DFT results

We ran HSE06 hybrid DFT on CsLiTe (P-6m2) and found that its calculated energy gap is 2.7 eV.
We ran PBEsol on HSE06 bands+SOC on rhombohedral ordered Sn₀.₂₅Si₀.₇₅ (R3m, No. 160) (+0.8% isotropic strain within the (0001) plane) and found that its μe at 300 K (⊥ strained plane) is 319.6 cm2/V·s.
When In2BiSe (R-3m) is calculated with PET-MAD-S 1.6 (machine-learned potential), the formation energy from the elements is -0.2 eV atom⁻¹.
When Mg2SiO4 (Cmc21) is calculated with r2SCAN meta-GGA, the unit-cell parameter a is 2.764 angstrom, the unit-cell parameter b is 9.376 angstrom, the c-axis lattice parameter is 9.365 angstrom, the density is 3.850 g/cm³ and the mean NN distance is 1.846 angstrom. As measured, Mg2SiO4 (forsterite, Pnma) has a density of 3.22 g/cm³ (theoretical density).
We ran OFR2 on B1 MgSe (-4.5% [111] uniaxial strain, lateral dimensions fixed) and found that its calculated Eg^dir is 3.114 eV. As measured, unstrained MgSe (zincblende, F-43m) has a band gap of 4.0 eV.
When triclinic Zn₃CdIn₂P₂N₈ (P1, No. 1) is calculated with r2SCAN meta-GGA, the mh* (harmonic average over directions) is 1.019 m0, the highest Γ-point phonon frequency of the simulation cell is 923.9 cm⁻¹ and the ΔE_mix vs. Pmn21 Zn₂InPN₄ and Pmn21 Cd₂InPN₄ is 12.91 meV/atom.
When orthorhombic Nb₃B₄ (Immm, No. 71) (-2.4% isotropic strain within the (100) plane) is calculated with HISS, the calculated energy gap is 0.0 eV. In experiments on unstrained Nb3B4 (Immm), the band gap is 0 eV (metallic, no gap).
We ran DFT (PBEsol) on orthorhombic WAlS₄ (Cmmm, No. 65) and found that its mean atomic volume is 19 Å^3/atom.
When Cs2RbAgF4 (Immm) is calculated with PET-MAD-S 1.6 (machine-learned potential) (remark: doubtful: the cell and its end members may not have kept one structure), the ΔE_mix vs. Immm Cs₃AgF₄ and Immm Rb₃AgF₄ is 20.01 meV/atom.
When trigonal Ni₂AuSn₂ (P3m1, No. 156) is calculated with r2SCAN meta-GGA, the lowest optical phonon frequency at Γ (imaginary shown as negative) is 60.12 cm⁻¹.
We ran HSE06 hybrid DFT on MgAg2SiSe4 (I-42m) (-1.5% uniaxial strain along [001]) and found that its calculated energy gap is 1.8 eV.
We ran rVV10 on PtPO2F6 (Cmmm) and found that its average DOS within approximately ±0.2 eV of the Fermi level is 0.507 states/eV per atom, its degree of spin polarisation around EF is -89.34 % and its largest local magnetic moment (spin contribution) is 0.380 μB.
When V4InZnC2 (P-6m2) is calculated with BEEF-vdW, the average DOS within approximately ±0.2 eV of the Fermi level is 0.542 states/eV per atom.
When CoPd3 (P4/mmm) (+2% biaxial strain in the (001) plane, other dimensions held) is calculated with CHGNet 0.3.0 (machine-learned potential), the lowest optical phonon frequency at Γ (imaginary shown as negative) is 68.92 cm⁻¹.
When RhCu2Ga (P4/mmm) is calculated with DFT-LDA, the mean atomic volume is 12 Å^3/atom.
We ran MACE-MPA-0 (machine-learned potential) on hexagonal AuAl₆Si₂ (P6̄2m, No. 189) and found that its mean atomic volume is 17 Å^3/atom.